DFT results

| formula | space group | case | theory | remark | result |
|---|---|---|---|---|---|
| BaMn2O4 | P21/m | - | r²SCAN+U | - | per-axis rms displacement of Ba atoms from equilibrium at 298 K 0.089 angstrom; per-axis rms displacement of Mn atoms from equilibrium at 298 K 0.075 angstrom; per-axis rms displacement of O atoms from equilibrium at 298 K 0.085 angstrom |
| B1 calcium polonide | - | conduction-band electrons | r²SCAN + SOC | The undoped crystal's own electrons and holes change the coefficient by 10 μV/K or more up to 10¹⁸ per cm³ at 900 K, and the second set's often at heavier doping and lower temperature too. Those values hang on the gap, and on giving electrons and holes the same relaxation time. r2SCAN usually makes a gap too narrow. HSE06 gives these bands a gap of 1.21 eV | absolute Seebeck coefficient S(T = 600 K) at doping level N = 1e+18 cm⁻³ -577 μV K⁻¹; absolute Seebeck coefficient S(T = 600 K) at doping level N = 1e+19 cm⁻³ -380 μV K⁻¹; absolute Seebeck coefficient S(T = 600 K) at doping level N = 1e+20 cm⁻³ -192 μV K⁻¹; absolute Seebeck coefficient S(T = 600 K) at doping level N = 1e+21 cm⁻³ -59 μV K⁻¹ |
| O3-type sodium chromium disulfide | - | - | r²SCAN | - | mean onsite force constant of the sodium atoms 41 N/m; mean onsite force constant of the chromium atoms 183 N/m; mean onsite force constant of the sulfur atoms 129 N/m |
| Hg2As3Br | C2/c | holes | HSE06 + SOC | - | max. power factor/τ (T = 300 K) 16 ×10¹⁰ W/(m K² s); max. power factor/τ (T = 600 K) 38 ×10¹⁰ W/(m K² s); max. power factor/τ (T = 900 K) 53 ×10¹⁰ W/(m K² s) |
| melilite-type Be2La2GeO7 | - | - | r²SCAN | without LO-TO splitting | maximum zone-center phonon frequency (no LO-TO splitting) 928 1/cm |
| CuAg2AsO4 | P1, No. 1 | - | r²SCAN | - | energy above the ground-state hull 71 meV/atom; atomization energy per atom 3.75 eV atom⁻¹; theoretical density 6.44 g/cm³ |
| Co2SiO4 | Pnma | at 600 K | r²SCAN+U | - | frequency below which phonons contribute 50% of κL 77 1/cm; frequency below which phonons contribute 90% of κL 221 1/cm |
| ζ-vanadium pentoxide | - | p-type carriers | HSE06 + SOC | The holes are so heavy that they may hop rather than move in bands, which the calculation assumes | max. power factor/τ (T = 300 K) 6.6 ×10¹⁰ W/(m K² s); max. power factor/τ (T = 600 K) 8.5 ×10¹⁰ W/(m K² s); max. power factor/τ (T = 900 K) 11 ×10¹⁰ W/(m K² s) |
| Li2SeO4·H2O | P21, No. 4 | - | r²SCAN | - | strongest infrared line wavenumber 3643 1/cm; integrated IR intensity (strongest peak) 667 km/mol; total infrared intensity 5019 km/mol; highest LO frequency of the IR-active modes 3676 1/cm |
| Sc2GeBr2 | R-3m, No. 166 | - | r²SCAN+rVV10 | - | scandium phonon band centre 200 1/cm; germanium phonon band centre 175 1/cm; bromine phonon band centre 112 1/cm |
| ScAlO3 (scandium aluminate) | P21/m, No. 11 | - | r²SCAN | - | per-axis rms displacement of Sc atoms from equilibrium at 298 K 0.062 angstrom; per-axis rms displacement of Al atoms from equilibrium at 298 K 0.061 angstrom; per-axis rms displacement of O atoms from equilibrium at 298 K 0.072 angstrom |
| RbMoO5PCl | P4/nmm, No. 129 | - | r²SCAN+U | - | mean onsite force constant of the rubidium atoms 30 N/m; mean onsite force constant of the molybdenum atoms 607 N/m; mean onsite force constant of the phosphorus atoms 988 N/m; mean onsite force constant of the oxygen atoms 340 N/m; mean onsite force constant of the chlorine atoms 60 N/m |
| Y3LaO6 | C2, No. 5 | conduction-band electrons | r²SCAN + SOC | - | absolute Seebeck coefficient S(T = 600 K) at doping level N = 1e+18 cm⁻³ -523 μV K⁻¹; absolute Seebeck coefficient S(T = 600 K) at doping level N = 1e+19 cm⁻³ -327 μV K⁻¹; absolute Seebeck coefficient S(T = 600 K) at doping level N = 1e+20 cm⁻³ -147 μV K⁻¹; absolute Seebeck coefficient S(T = 600 K) at doping level N = 1e+21 cm⁻³ -14 μV K⁻¹ |
| TiMo2Se4S2 | P3m1 | - | HSE06 + SOC | - | number density of carriers of each sign without doping at 300 K 3.1e+19 per cm³; number density of carriers of each sign without doping at 600 K 1e+20 per cm³; number density of carriers of each sign without doping at 900 K 1.9e+20 per cm³ |
| SnCdCu2Se2S2 | C2, No. 5 | conduction-band electrons | r²SCAN + SOC | The undoped crystal's own electrons and holes change the coefficient by 10 μV/K or more up to 10¹⁸ per cm³ at 600 K and up to 10¹⁹ at 900 K, and the second set's often at heavier doping and lower temperature too. Those values hang on the gap, and on giving electrons and holes the same relaxation time. r2SCAN usually makes a gap too narrow. HSE06 gives these bands a gap of 0.83 eV | highest power factor normalised by the relaxation time at 300 K with a Seebeck coefficient of magnitude no less than 100 microvolts per K 0.72 ×10¹⁰ W/(m K² s); highest power factor normalised by the relaxation time at 600 K with a Seebeck coefficient of magnitude no less than 100 microvolts per K 2.3 ×10¹⁰ W/(m K² s); highest power factor normalised by the relaxation time at 900 K with a Seebeck coefficient of magnitude no less than 100 microvolts per K 5.9 ×10¹⁰ W/(m K² s) |
| GaBaPO | P3m1, No. 156 | - | r²SCAN | - | barium phonon band centre 95 1/cm; gallium phonon band centre 176 1/cm; phosphorus phonon band centre 253 1/cm; oxygen phonon band centre 367 1/cm |
| HoIrSn | P-62m | - | r²SCAN | - | Drude plasma frequency in the a direction 2.9 eV; c-axis plasma frequency 4.5 eV |
| RuSrSbO6 | P312, No. 149 | - | r²SCAN | - | cV(298 K) 0.414 J g⁻¹ K⁻¹ |
| α-uranyl hydroxide | - | - | r²SCAN+rVV10 | - | phonon cutoff frequency 3562 1/cm; highest zone-centre LO frequency 3562 1/cm; phonon band centre 735 1/cm; Debye temperature ΘD based on the mean phonon frequency ⟨ω⟩ 1410 K; maximum phonon gap width Δω_max 2446 1/cm; vibrational energy at 0 K 136.7 meV/atom |
| Bi4MnS7 | C2/m | - | r²SCAN and PBEsol+U | - | highest LO frequency of the IR-active modes 305 1/cm |
| ScGd3O6 | R-3, No. 148 | at T = 600 K | r²SCAN | - | frequency below which phonons contribute 50% of κL 52 1/cm; frequency below which phonons contribute 90% of κL 111 1/cm |
| In2MnF6 | P-1, No. 2 | - | r²SCAN+U | - | phonon cutoff frequency 536 1/cm; highest zone-centre LO frequency 536 1/cm; phonon band centre 225 1/cm; Debye temperature ΘD based on the mean phonon frequency ⟨ω⟩ 432 K; maximum phonon gap width Δω_max 0 1/cm; vibrational energy at 0 K 41.9 meV/atom |
| Ru2GdB2 | Fddd, No. 70 | - | r²SCAN | - | gadolinium phonon band centre 94 1/cm; ruthenium phonon band centre 196 1/cm; boron phonon band centre 521 1/cm |
| Bi2Sr5O2 | P4/mmm, No. 123 | - | r²SCAN and r²SCAN+rVV10 | - | ion-clamped dielectric constant 7.44; ionic dielectric constant ε_ion 10.8; index of refraction (n) 2.73; birefringence Δn 0.222; sub-gap reflectivity R 0.215; αel 41.8 Å³ per formula unit |